Al-Ta co-doped Pbcn Hf0.5Zr0.5O2 (6.25 cat.% Al, 6.25 cat.% Ta), polar-phase (001) in-plane lattice, ε∥ = 0%, this phase in its lowest-energy epitaxial orientation, single quasirandom Hf14Zr14Al2Ta2O64 supercell; HSE06 on r2SCAN+rVV10 geometries (remark: not checked against measurements); ΔE vs. polar Pca21 film: 12.5 meV per formula unit
amorphous GaZnO_x (Ga/Zn = 1/1), H atom (neighbours Zn at 1.67 Å (which has 4 O), Zn at 1.68 Å (3 O); nearest O at 2.90 and 2.95 Å) at an O vacancy holding one H (charge +1; as H on metal; the missing O was bonded to 1 Ga and 2 Zn; nearest metals Zn at 1.7 Å, Zn at 2.0 Å, Ga at 2.9 Å, Ga at 3.0 Å and Ga at 3.4 Å); LAK on r2SCAN geometries (remark: such values missed their lab check, which had only other elements; a learned potential made the glass); C_Q(²H): 0.066 MHz; EFG asymmetry parameter η: 0.38
AlHI2* on Al/Cu-terminated η2-CuAl(001), Miller indices in the b < c < a setting; detailed balance with unit sticking on r2SCAN+rVV10//rev-vdW-DF2 (remark: the same calculation in rev-vdW-DF2 missed its lab check on binding energies); log10 k_des(200 °C) in s⁻¹: -7.8; log10 k_des(300 °C) in s⁻¹: -3.5; log10 k_des(400 °C) in s⁻¹: -0.4
baddeleyite-type HfO2, Al_{Hf}-Si_{Hf} associate, charge 0, spin 1/2, about C1 symmetry, nucleus: Hf with 7 O at 2.03 to 2.32 Å, 2.14 Å from the atom with the most spin; DD-PBE0 on HSE06 geometries (remark: a lower, rearranged state exists; the isotropic part lacks core polarization); A_iso(¹⁷⁷Hf): -13.3 MHz; ¹⁷⁷Hf anisotropic hyperfine parameter b (A∥ = a + 2b): -0.34 MHz
amorphous In-Ga oxide (In:Ga = 2:1), Ga atom (bonded to 5 O; 3.33 Å from the defect) at an O vacancy holding one H (charge +1; as H on metal; the missing O was bonded to 1 In and 2 Ga; nearest metals In at 1.6 Å, Ga at 1.9 Å, Ga at 3.2 Å, In at 3.2 Å and Ga at 3.3 Å); r2SCAN (remark: such values missed their lab check; a learned potential made the glass; includes a lasting rearrangement of the glass); C_Q(⁷¹Ga): -17.4 MHz; EFG asymmetry parameter η: 0.49
Nb3Al intermetallic [#223], freestanding (100) thin film (t = 0.72 nm), 5-layer slab, Al/Nb-terminated on both sides; PBEsol on rescaled r2SCAN geometries (remark: this method missed its lab check on elements' work functions); Φ: 4.27 eV
amorphous In-Ga-Zn-O (In:Ga:Zn = 2:3:1), O atom (neighbours Ga at 1.84 Å (which has 4 O), In at 2.17 Å (5 O), In at 2.45 Å (5 O), In at 2.47 Å (6 O); 2.49 Å from the defect) at an O vacancy holding two H (charge 0; as two H on metals; the missing O was bonded to 1 In and 2 Ga; nearest metals Ga at 1.8 Å, In at 2.2 Å, Ga at 2.4 Å, Ga at 3.4 Å and Ga at 3.8 Å); r2SCAN (remark: not checked against measurements; a learned potential made the glass; with the core hole its sign may differ); initial-state O 1s binding energy relative to the average for oxygen in the defect-free film: -0.16 eV; defect-induced initial-state shift in the O 1s binding energy of the same atom: -0.46 eV
AlN(0001), with OH on three in four of the top Al atoms and H2O on the rest, recoil ejection of Al(OH) from the surface, kick along the outward normal to the group Al(OH) as a whole, which has 3 Al-N bonds to the surface and whose Al lies 2.28 Å below the highest atom, 1.00 nm² cell at 0 K, one trajectory after a recoil of 12.62 eV; r2SCAN molecular dynamics (remark: may be off, as the trajectory didn't conserve energy well); ΔE_pot(t = 7.32 fs): 1.53 eV; ΔE_pot(t = 15.16 fs): 4.27 eV; ΔE_pot(t = 24.03 fs): 7.04 eV; ΔE_pot(t = 37.53 fs): 9.57 eV; ΔE_pot(t = 58.53 fs): 10.35 eV; ΔE_pot(t = 87.03 fs): 10.74 eV
gaseous Zr(NMe2)3(SMe), name: tris(dimethylamido)(methanethiolato)zirconium; r2SCAN-D4//ωB97X-D3(BJ) (remark: not checked against measurements); VIE: 7.10 eV; adiabatic ionisation energy: 6.79 eV; adiabatic electron affinity (AEA): 0.03 eV; vertical photodetachment energy of the anion: 0.47 eV
ZnO (zinc oxide), Cr_{Zn} center, charge +1, spin 3/2, about Cs symmetry, nucleus: Zn with 4 O at 1.95 to 2.03 Å, 3.29 Å from the atom with the most spin, mean of 2 alike; DD-PBE0 on HSE06 geometries; ⁶⁷Zn quadrupolar coupling constant CQ: 10.8 MHz; Voronoi spin population of the atom: 0.004 electrons
reaction chd* → cyclo[CH2CHCHCHCHCH]* + H* on Mo(110) precovered with 1.1 PhMe per nm², 1.75 nm² cell, chd: 1,3-cyclohexadiene; rev-vdW-DF2; dTS(C-H), breaking bond: 1.48 Å; imaginary frequency of the transition state (magnitude, rigid slab): 847 cm^-1; net Bader charge of the adsorbate at the transition state: -1.04 e; change in forward activation energy on including zero-point energy: -0.10 eV
amorphous In-Ga-Zn-O (In:Ga:Zn = 2:1:3), O atom (of a hydroxyl; neighbours Zn at 1.99 Å (which has 4 O), Zn at 2.13 Å (4 O), Zn at 2.16 Å (5 O); H at 0.987 Å; 0.99 Å from the defect) at interstitial H (charge +1; as a hydroxyl; nearest metals Zn at 2.3 Å, Zn at 2.5 Å, Zn at 2.5 Å, Zn at 2.6 Å and Ga at 2.8 Å), broadened by 1 eV, energy scale aligned to the experimental peak of ZnO; r2SCAN with half a core hole (remark: not checked against measurements; a learned potential made the glass); σ_peak (O K-edge absorption, 1st of 2 peaks): 1.09 Mb; peak absorption cross section at the oxygen K edge (2nd peak out of 2): 1.34 Mb
MoH2Cp2 adsorbed on Mo/Si-terminated tetragonal MoSi2(110); detailed balance with unit sticking on RPBE//rev-vdW-DF2 (remark: the same calculation in rev-vdW-DF2 missed its lab check on binding energies); log10 k_des(200 °C) in s⁻¹: 8.8; log10 k_des(300 °C) in s⁻¹: 10.3; log10 k_des(400 °C) in s⁻¹: 11.3
monoclinic ZrO2, Cr_{Zr} center, in the q = +2 charge state; r2SCAN (remark: metastable, as the same atoms form a lower defect; the ground state's spin is unsure); average Bader charge of 2 O atoms 1.7 Å from the defect center (lower-valued of 2 types at that distance): -0.98 e; net Bader charge of one oxygen atom located 1.7 Å from the center of the defect, for the higher-valued of 2 kinds of site there: -0.91 e; net atomic charge from Bader analysis for one O atom 1.9 Å from the center of the defect: -1.15 e; net atomic charge from Bader analysis for one O atom 2.0 Å from the center of the defect: -1.21 e; net atomic charge from Bader analysis for one O atom 2.3 Å from the center of the defect: -1.29 e; net atomic charge from Bader analysis for one O atom 2.9 Å from the center of the defect: -1.28 e
bare α-quartz SiO2(0001), closed by siloxane bridges, etch step (*O)4Si + HCl(g) → (*O)3SiCl + *OH (HCl breaking the Si-O back bond), 1.44 nm² cell; RPBE//r2SCAN+rVV10 (remark: not checked against measurements); initial-state adsorption energy Ead (negative for binding): 0.04 eV; reaction energy from separated reactants to product: -0.32 eV
protonolysis reaction In(CH3)2(NH2)(g) + NH3(g) → In(CH3)(NH2)2(g) + CH4(g); PW6B95-D3(BJ)//ωB97X-D3(BJ) (remark: the same calculation in ωB97M-V missed its lab check on activation energies); enthalpy of the singlet transition state relative to the separated reactants at 298 K: 92.2 kJ/mol
zircon-type ZrSiO4, F_{O}-V_{Si} associate, charge -3, atom: F with 2 Zr at 2.04 to 2.23 Å and 2 O at 2.41 to 2.59 Å, part of the defect; r2SCAN; net Bader charge on F in the ground state: -0.74 e
H/Si(110) (H-capped everywhere but the reacting site), gain peak (mostly the Ge-H stretch of GeH bonded to Ge and two Si) in the infrared difference spectrum (after less before, reacting groups only, field normal to the surface, 20 cm-1 line width) of the step BH3(g) → BH2* + H* (at two bonded surface atoms (bare Ge and bare Ge)), slab model with a cell area of 1.3 nm²; r2SCAN+rVV10 (remark: not checked against measurements; the product may have lower forms); gain in integrated IR intensity per cell, taken as that of one line of matching height: 10 km/mol
amorphous InGaO_x (In/Ga = 1/2), In atom (bonded to 5 O; 2.91 Å from the defect) at an O vacancy (charge +2; the missing O was bonded to 2 In and 1 Ga; nearest metals Ga at 2.2 Å, In at 2.5 Å, Ga at 2.5 Å, In at 2.9 Å and In at 3.5 Å); r2SCAN (remark: not checked against measurements; a learned potential made the glass; without the cell's charged background, about 0.2 eV higher per unit of positive charge; with the core hole its sign may differ); initial-state In 1s binding energy relative to the average for indium in the defect-free film: 0.28 eV; defect-induced initial-state shift in the In 1s binding energy of the same atom: 0.40 eV
ferroelectric Pca2_1 Hf0.5Zr0.5O2(001) film sandwiched between W(110) electrodes under short-circuit conditions, 8 cation planes thick, ordered alloy, bcc W strained to fit the film, abrupt single-domain model, polarization counted from cubic fluorite, with Ti in place of all the outermost cations at its top interface; LDA on r2SCAN+rVV10 geometries (remark: not checked against measurements; such voltages were far off in lab checks, mostly with the wrong sign); built-in voltage (ΦBn,top − ΦBn,bottom)/q at D = 0: 0.16 V
clean In2O3(111) (bixbyite, space group Ia-3), reacted SiH2I2 (split into H2ISi (on O) and I (on In)), coverage 0.56 × 10¹⁴ cm⁻²; r2SCAN on r2SCAN+rVV10 geometries (remark: other products may be lower); ΔE_vac relative to the adsorbate-free surface: -0.14 eV
otherwise hydrogen-terminated Ge(001) 2x1 surface, reaction B(C2H5)2* → BH(C2H5)* + C2H4(g) (β-hydride elimination; the group's β H atom goes to the B atom that bore the alkyl) at the two atoms of one dimer (Ge-B(C2H5)2 and Ge-H), 2.56 nm² simulation cell; RPBE//r2SCAN+rVV10 (remark: not checked against measurements); reaction energy with products at infinite separation: 1.17 eV
β-Si3N4(0001) with 6.0 NH2 and 6.0 NH per nm², gain peak (mostly the antisymmetric N-H stretch of weakly hydrogen-bonded NH2 bonded to Hf and Si) in the infrared difference spectrum (after less before, reacting groups only, field normal to the surface, 20 cm-1 line width) of the step N-H* + N-Hf(NH2)3* → (N)2Hf(NH2)2* + NH3 (earlier: HfCl4 binds at N-H and loses Cl as HCl, then NH3 replaces the grafted group's Cl with NH2, releasing HCl (three times)), 1.5 nm² cell; r2SCAN+rVV10 (remark: such values missed their lab check in r2SCAN+rVV10; the product may have lower forms); harmonic frequency: 3503 cm^-1
amorphous GaZnO_x (Ga/Zn = 1/5), hydroxyl's H at interstitial H (charge -1; with two electrons trapped on metals); LAK on r2SCAN geometries (remark: such values missed their lab check, which had only other elements; a learned potential made the glass; some sites may ionize in a larger cell; most sites include a lasting rearrangement of the glass; most sites are probably less stable than at charge +1); mean ²H abs(C_Q), 20 sites whose O is bonded to 3 Zn: 0.242 MHz